DFT results

Compound & System & Theory & Remark & Result \\
\hline
the gas-phase dissociative electron attachment e⁻ + TiF(OH)3 → Ti(OH)3 + F⁻ & - & ωB97M-V//ωB97X-D3(BJ) & not checked against measurements & thermochemical threshold at 0 K 2.32 eV \\
a-Ga-Zn-O (cation ratio Ga:Zn = 2:1) & O atom (neighbours Ga at 1.83 Å (which has 3 O), Ga at 1.89 Å (4 O), Zn at 2.13 Å (4 O); 3.15 Å from the defect) at an O vacancy holding one H (charge 0; as H on metal; the missing O was bonded to 3 Ga; nearest metals Ga at 1.7 Å, Ga at 1.9 Å, Ga at 2.2 Å, Zn at 3.1 Å and Ga at 3.1 Å) & LAK on r²SCAN geometries & not checked against measurements; a learned potential made the glass; this form is never the stable one in HSE06 & ¹⁷O isotropic hyperfine coupling constant -40.0 MHz; ¹⁷O hyperfine tensor eigenvalue closest to zero -31.1 MHz; ¹⁷O hyperfine coupling A$_{yy}$ (intermediate-magnitude principal value) -31.5 MHz; principal ¹⁷O hyperfine coupling constant of largest magnitude -57.3 MHz \\
amorphous Si4O5N2 & reaction Si-N + H2O → Si-OH + H-N of one molecule with one Si-N bond, lowest found in a search over such bonds & rev-vdW-DF2 on r²SCAN+rVV10 geometries & barely checked against measurements; a learned potential made the glass; probably about 0.2 eV too low, to judge by coupled cluster on molecules; the attacked bond doesn't fully break & energy of the transition state with respect to the separated reactants (free molecule and glass) 0.03 eV \\
amorphous mixed oxide of indium, gallium and zinc in the atomic proportions 2:1:1 & In atom (bonded to 5 O; to 6 O without the defect; 2.46 Å from the defect) at an O vacancy holding one H (charge -1; as H on metal; the missing O was bonded to 2 In and 2 Zn; nearest metals Zn at 1.5 Å, Zn at 2.1 Å, In at 2.5 Å, In at 2.5 Å and In at 2.9 Å) & DFT (r2SCAN) & such values missed their lab check, which had only other elements; a learned potential made the glass; it may ionize in a larger cell; metals trap two of the electrons, and in HSE06 such forms are almost never as stable as charge +1; includes a lasting rearrangement of the glass & ¹¹⁵In nuclear quadrupole coupling constant (C_Q) 234 MHz; η (EFG) 0.62 \\